With r2SCAN meta-GGA, we obtain for an N dangling bond (backed by two Si) with added F near the interface of Si3N4 on the polar faces of GaN (1.8 Å into the amorphous Si3N4 from interface 2, the N face, (000-1), of GaN against Si3N4) (remark: one site in one model; the site was built around H, so may be tight; a lower structure may be missing; the passivant doesn't stay bonded at the defect; the defect moves or rebonds away from this site; not checked against measurements) a fluorine binding energy (positive when bound, relative to the free atom) for a charge-conserving reaction at q = -1 of 3.49 eV, a binding energy relative to an isolated F atom with the Fermi level at midgap of GaN (positive = bound) of 3.49 eV and a F binding energy relative to the gas-phase atom (positive when bound, electron chemical potential at the GaN CBM) of 4.56 eV.
Calculations on an O vacancy with added F near the interface of SiO2 on the polar faces of 4H-SiC (2.6 Å into the amorphous SiO2 from interface 1, the Si face, (0001), of 4H-SiC against SiO2) with HISS (remark: one site in one model; the passivant doesn't stay bonded at the defect; not checked against measurements) yield an E_bind(F) (isolated-atom reference, exothermic positive, EF = E_CBM of 4H-SiC) of 5.69 eV.